Compound	Space group	Case	Method	Remark	Trap level Et − Ev (0/2-) [eV]
rhombohedral YOF	R-3m, rhombohedral	yttrium-site lithium (Li_Y)	G0W0 from r2SCAN + r2SCAN relaxation energies	the host's gap may be too narrow; the carriers probably lie mostly on the host's atoms; not converged with the cell's size; not checked against measurements	2.26